Calculated properties

The O atom (of those within 4 Å) whose 1s level changes most at an O vacancy (charge +2) in a-InGaZnO4 (low density, 5.24 g/cc) was studied in LAK with a full core hole on r²SCAN geometries (remark: such values missed their lab check; a learned potential made the glass; most sites include a lasting rearrangement of the glass), where its site-averaged O K-edge XANES onset energy (16 sites, 0.25 Mb cross-section criterion, 1 eV broadening, energy scale aligned with the measured ZnO peak) equals 531.53 eV, its O K-edge XAS leading-edge position at a cross section of 0.25 Mb, minimum over 16 absorbing sites, with 1 eV broadening and energies calibrated to the measured ZnO peak equals 530.52 eV, its maximum O K-edge absorption onset over 16 sites (cross-section threshold 0.25 Mb, 1 eV broadening, calibrated to the measured ZnO peak) equals 532.32 eV, its O K-edge NEXAFS onset scatter (1σ, N = 16 sites) equals 0.58 eV, its E_centroid (O K-edge XAS, 528–548 eV, 1 eV broadening, calibrated to expt. ZnO peak, avg. of 16 sites) equals 538.37 eV and its lowest of 16 site-resolved oxygen K-edge absorption centroids (taken from 528 to 548 eV, spectra broadened by 1 eV and calibrated to the experimental ZnO peak) equals 538.04 eV. Within r²SCAN with half a core hole, an O atom (neighbours In at 2.08 Å (which has 5 O), In at 2.18 Å (6 O), In at 2.20 Å (5 O)) in amorphous In2O3 (non-defective cell, melt-quench realization 1, spectrum broadened by 1 eV, photon energies calibrated using the experimental ZnO peak) (remark: such values missed their lab check; a learned potential made the glass) is found to have an oxygen K-edge XAS onset (0.25 Mb cross-section threshold) of 531.15 eV, a centre of gravity of the oxygen K-edge X-ray absorption spectrum over 528–548 eV of 538.18 eV, an oxygen K-edge absorption peak energy (1st of 3 peaks) of 533.5 eV, an energy position of oxygen K-edge XANES peak 2 of 3 of 538.3 eV and an energy of the 3rd of 3 peaks in the O K-edge XAS spectrum of 545.5 eV.